Calculated properties

| crystal | theory | remark | result |
|---|---|---|---|
| amorphous Hf58Ta29Zr7Al6 oxide | r2SCAN | a learned potential made the glass | DC dielectric constant 19.8 |
| 39.3Al2O3-57.1SiO2-3.6B2O3 glass (mol%) | r2SCAN+rVV10 | a learned potential made the glass | density (d) 2.663 g/cm³; elastic modulus (E) 96.5 GPa; avg. CN of cations 4.19; average bond length 1.718 Å; per-atom formation energy -3.04 eV per atom |
| 49.6Al2O3-42.5HfO2-7.9Y2O3 glass (mol%) | r2SCAN+rVV10 | a learned potential made the glass | density (d) 5.431 g/cm³; elastic modulus (E) 143 GPa; avg. CN of cations 5.26; average bond length 1.966 Å; per-atom formation energy -3.43 eV per atom |
| Si16Te62S22 glass | r2SCAN with HSE06's shift | a learned potential made the glass; this method failed a lab check: Tauc gap, between like materials | theoretical E_Tauc 0.730 eV |
| amorphous Zn62Sn23In15 oxide | r2SCAN | a learned potential made the glass | DC dielectric constant 14.0 |
| amorphous Al61P17B14Si8 oxide | r2SCAN+rVV10 | a learned potential made the glass | density (d) 2.869 g/cm³; elastic modulus (E) 119 GPa; avg. CN of cations 4.32; average bond length 1.713 Å; per-atom formation energy -2.94 eV per atom |
| Sb60Ge5Te35 glass | r2SCAN with HSE06's shift | a learned potential made the glass; this method failed a lab check: Tauc gap, between like materials | theoretical E_Tauc 0.265 eV |
| amorphous Sr57Si43 oxide | r2SCAN | a learned potential made the glass | ΔE_form -3.172 eV per atom |
| 54.5HfO2-16.2Al2O3-13.6La2O3-15.6ZrO2 glass (mol%) | r2SCAN | a learned potential made the glass | DC dielectric constant 17.7 |
| amorphous Si77Ca23 oxynitride with 18% N | r2SCAN | a learned potential made the glass | DC dielectric constant 7.03 |
| amorphous Ta62Al27Ba11 oxide | r2SCAN | a learned potential made the glass | DC dielectric constant 13.6 |
| amorphous Ge10Sb10Si7Se73 | a learned potential | - | mass per unit volume 4.136 g/cm³; number of atoms per unit volume 31.51 atoms/nm³ |
| Si33Se61Te6 glass | r2SCAN | a learned potential made the glass | DC dielectric constant 6.13 |
| 53.2SnO2-15.6In2O3-31.2ZrO2 glass (mol%) | r2SCAN | a learned potential made the glass | DC dielectric constant 16.7 |
| 53.5ZrO2-39.6SiO2-7Y2O3 glass (mol%) | r2SCAN+rVV10 | a learned potential made the glass | density (d) 4.247 g/cm³; elastic modulus (E) 105 GPa; avg. CN of cations 5.44; average bond length 2.017 Å; per-atom formation energy -3.40 eV per atom |
| 59SnO2-41ZnO glass (mol%) | r2SCAN with HSE06's shift | a learned potential made the glass | index of refraction at 633 nm 2.078 |
| amorphous Al55Si26P19 oxide | r2SCAN+rVV10 | a learned potential made the glass | density (d) 2.688 g/cm³; elastic modulus (E) 94.9 GPa; avg. CN of cations 4.25; average bond length 1.702 Å; per-atom formation energy -2.96 eV per atom |
| 57.5TiO2-14.9La2O3-27.6SiO2 glass (mol%) | r2SCAN with HSE06's shift | a learned potential made the glass | theoretical E_Tauc 4.31 eV; index of refraction at 633 nm 2.057 |
| 55.6SrO-33.3SiO2-11.1Al2O3 glass (mol%) | r2SCAN | a learned potential made the glass | theoretical Eg (with band tails) 4.02 eV |
| Ge36As21Te25S18 glass | r2SCAN with HSE06's shift | a learned potential made the glass; this method failed a lab check: Tauc gap, between like materials | theoretical E_Tauc 0.571 eV |
| amorphous Zn50Ga27Si17Ge6 oxide | r2SCAN | a learned potential made the glass | DC dielectric constant 10.3 |
| amorphous Sn47Zn25Mg23In5 oxide | r2SCAN+rVV10 | a learned potential made the glass | density (d) 5.819 g/cm³; elastic modulus (E) 122 GPa; avg. CN of cations 5.26; average bond length 2.050 Å; per-atom formation energy -1.94 eV per atom |
| 56.2Ta2O5-34.3La2O3-9.5HfO2 glass (mol%) | r2SCAN+rVV10 | a learned potential made the glass | density (d) 7.420 g/cm³; elastic modulus (E) 86.9 GPa; avg. CN of cations 6.41; average bond length 2.213 Å; per-atom formation energy -3.36 eV per atom |
| 22.8Al2O3-39.2HfO2-34.2SrO-3.8Nb2O5 glass (mol%) | r2SCAN+rVV10 | a learned potential made the glass | density (d) 5.601 g/cm³; elastic modulus (E) 96.2 GPa; avg. CN of cations 5.59; average bond length 2.162 Å; per-atom formation energy -3.40 eV per atom |